p(2×2) asymmetric-dimer structure of clean Ge(100), methylsilane adsorbed, 1.28 nm² cell; transition-state theory on HSE06-D3(BJ)//r2SCAN+rVV10 (remark: not checked against measurements); activation energy for molecular desorption from the Arrhenius equation at 250 °C 0.55 eV; decadic logarithm of the molecular desorption rate constant in s⁻¹ at 150 °C 8.9; decadic logarithm of the molecular desorption rate constant in s⁻¹ at 250 °C 10.2; decadic logarithm of the molecular desorption rate constant in s⁻¹ at 350 °C 11.0; decadic logarithm of the molecular desorption rate constant in s⁻¹ at 450 °C 11.6
p(2×1)-O/Mo(110) (0.5 ML, threefold hollow), O atom (in OH; bonded to H, and to 3 Mo of the surface; one of 2 alike) of reacted H2O2 (split into 2 × OH (on Mo)), coverage 0.89 per nm²; PBEsol ΔSCF on r2SCAN+rVV10 geometries (remark: not checked against measurements; other products may be lower); O 1s XPS chemical shift with respect to O bonded to H and O in H2O2 gas, with the work function of the surface before adsorption added -3.57 eV
La7Ni3 (P63mc), r2SCAN structure; r2SCAN; resistivity–mean free path product for transport along a, constant-λ approximation 36.7 ×10⁻¹⁶ Ω m²; ρ₀λ product along c (constant mean free path approximation) 24.2 ×10⁻¹⁶ Ω m²; resistivity times electron mean free path (same λ for all states, from the directional mean of the conductivity) 31.3 ×10⁻¹⁶ Ω m²
single Ir adatom on 1.5% biaxially tensile-strained Ta(110); r2SCAN+rVV10 (remark: not checked against measurements); activation energy for adatom hopping along the easiest direction 0.816 eV
gaseous Sn2C6H20O2 in the saturated vapor over solid Sn(Me)3(OH), chain structure, space group P21, an ordered model of a disordered crystal; r2SCAN+rVV10//rev-vdW-DF2 (remark: the same calculation in rev-vdW-DF2 missed its lab check on differences between like compounds; melting and decomposition are ignored); mole fraction at the temperature giving a vapor pressure of 1 Torr 4.1e-07
gas-phase electron-impact dissociative ionization WO2F2 + e⁻ → O⁺ + WOF2 + 2e⁻; PBE0-D3(BJ)//ωB97X-D3(BJ) (remark: not checked against measurements); minimum energy thermochemically required for the reaction at 0 K 20.88 eV
amorphous mixed oxide of indium, gallium and zinc in the atomic proportions 5:1:3, Zn atom (bonded to 4 O; 2.89 Å from the defect) at interstitial H (charge -1; as a hydroxyl; nearest metals Zn at 2.4 Å, In at 2.6 Å, Zn at 2.6 Å, In at 2.7 Å and Zn at 2.9 Å); r2SCAN (remark: such values missed their lab check; a learned potential made the glass; it may ionize in a larger cell; metals trap two of the electrons, and in HSE06 such forms are almost never as stable as charge +1; includes a lasting rearrangement of the glass); ⁶⁷Zn quadrupole coupling C_Q (eQV_zz/h) -16.7 MHz; quadrupolar asymmetry parameter η_Q 0.45
gas-phase reaction Al(iPr-amd)(CH3)2 → Al(iPr-amd)(CH3) + CH3, iPr-amd: N,N'-diisopropylacetamidinate; optB88-vdW//PBE0-D3(BJ) (remark: not checked against measurements); reaction enthalpy Δ_rH at T = 298 K 339.1 kJ/mol
anation of aqueous [FeF3(H2O)3] by F⁻ to give [FeF4(H2O)2]⁻ and H2O; LC-ωPBE-D3(BJ)/SMD//B3LYP-D4 with no outer waters (remark: the same calculation in ωB97M-V/SMD missed its lab check; the method's mean absolute error on like measurements is 8.8 log units); log10 K_assoc at T = 25 °C 15.0
amorphous InGaZnO4 (cooled at 3 K/ps), Ga atom (bonded to 4 O; 2.96 Å from the defect) at an O vacancy holding one H (charge -1; as H on metal; the missing O was bonded to 1 Ga and 2 Zn; nearest metals Ga at 1.8 Å, Zn at 2.0 Å, Zn at 2.7 Å, Ga at 3.0 Å and Ga at 3.3 Å); r2SCAN (remark: such values missed their lab check; a learned potential made the glass; metals trap two of the electrons, and in HSE06 such forms are almost never as stable as charge +1; includes a lasting rearrangement of the glass); C_Q(⁷¹Ga) 14.6 MHz; quadrupolar asymmetry parameter η_Q 0.76
Si,C-codoped wurtzite Al0.75Sc0.25N with 2.08% of the cation sites occupied by Si and 2.08% of the anion sites by C, stress-free, one quasi-random Al35Sc12SiCN47 cell; HSE06 (remark: the same calculation in r2SCAN+rVV10 missed its lab check); thickness coupling coefficient kt² 17.3 %
bare TiN(100), C atom (in C2H6N; bonded to 3 H and N; one of 2 alike) of the adsorbed product of the step SiMe3(NMe2) → SiMe3* + NMe2*, coverage 0.86 per nm²; RPBE ΔSCF on r2SCAN+rVV10 geometries (remark: not checked against measurements; the product may have lower forms; the hole is probably overscreened in this small cell); shift in carbon 1s binding energy, after adding the work function of the surface without adsorbate, from that of C bonded to 3 H and one N in N,N-dimethyltrimethylsilylamine vapour -2.30 eV